DFT results

## B20 CoGe, (111)-plane biaxial strain: +1.5%, cell clamped out of plane
r2SCAN meta-GGA results
strain energy per atom: 6.271 meV/atom
average in-plane stress (σxx + σyy)/2 (tensile > 0): 5.533 GPa

## C6H8Cl2N2Pt (P2/c)
LAK results
remark: doubtful
hole effective mass mh* harmonically averaged over directions: 0.721 m0

## Co2Cu4Pt (Imm2), at the lattice parameters of Co2PtNi4
r2SCAN meta-GGA results
calculated band gap Eg: 0.0 eV

## Nb3S4Se4Ti (P3m1)
r2SCAN+D3(BJ) results
a: 3.404 angstrom
lattice parameter c: 25.07 angstrom
theoretical density: 5.088 g/cm3
average nearest-neighbour interatomic distance: 2.507 angstrom
shortest Ti–neighbor distance in the first coordination shell: 2.420 angstrom
distance from Ti to its farthest first-shell neighbor: 2.578 angstrom

## AuO3Se (P21/m)
r2SCAN meta-GGA results
remark: doubtful: it includes the strain energy of another functional's geometry
formation energy per atom: -0.2 eV/atom

## Al6As5BP2 (Imm2), +1% (001) biaxial strain
r2SCAN meta-GGA results
distance from Al to its farthest first-shell neighbor: 2.441 angstrom
strain perpendicular to the (001) plane: -0.853 %

## Al5InP3Sb3 (P3m1), -0.8% (0001) biaxial strain
DFT (PBEsol) results
V/N: 25 Å³/atom

## Mo5TaW2 (P42/mmc)
MS1 results
formation energy per atom: -0.1 eV/atom

## GeOs2PY (I4mm)
HISS results
V/N: 16 Å³/atom

## AgNi8In3 (R3m), +1.5% biaxial strain in the (10-10) plane, other dimensions held
r2SCAN meta-GGA results
average nearest-neighbour interatomic distance: 2.547 angstrom
shortest Ni–neighbor distance in the first coordination shell: 2.412 angstrom
distance from Ni to its farthest first-shell neighbor: 2.472 angstrom

## Hf2S4Se2Sn (P3m1), at a pressure of 1 GPa
r2SCAN+D3(BJ) results
average electron effective mass: 0.48 m0

## Ir2CuAl4 (R-3m), +1% biaxial strain in the (0001) plane
PET-OMAD-S (machine-learned potential) results
V/N: 15 Å³/atom

## C4F6 (R-3m), at 6 GPa
HSE06+D3 results
calculated band gap Eg: 7.4 eV

## Li2CrBr4 (C2/m), +1.6% biaxial strain in the (010) plane
vdW-DF-C09 results
magnetization M: 0.0 Bohr magnetons per atom

## GdNiO2 (P4/mmm)
HSE06 hybrid DFT results
remark: without LO-TO splitting
maximum zone-center phonon frequency (no LO-TO splitting): 628 cm^-1

## Cs3F6Lu (Fm-3m), at the lattice parameters of Cs3ScF6
DFT (PBEsol) results
calculated Eg (direct): 5.040 eV

## MgS2Sn (P4/nmm), at the lattice parameters of MgSnSe2
N12-SX results
calculated Eg (direct): 1.853 eV
median ħω of optical transitions: 4.297 eV

## AgCu2PSe4 (P-42m)
HSE06 hybrid DFT results
calculated Eg (direct): 1.190 eV

## IrCu5 (R32), -2.25% biaxial strain in the (10-10) plane
HSE12s results
calculated band gap Eg: 0.0 eV

## InNiPd4Sn2 (Amm2)
DFT-LDA results
N(E) within ~0.2 eV of EF: 0.507 states/eV per atom

## CoRuAl (P3m1), on the lattice of CoAgAl
DFT (PBEsol) results
magnetization M: 0.5 Bohr magnetons per atom

## Ag3Hf (Pm-3m)
DFT (PBEsol) results
V/N: 18 Å³/atom

## Bi2MgO6 (Cmmm)
MACE-MPA-0 (machine-learned potential) results
bulk modulus B: 114 GPa

## CrN3TiV (P3m1)
DFT-LDA results
V/N: 8 Å³/atom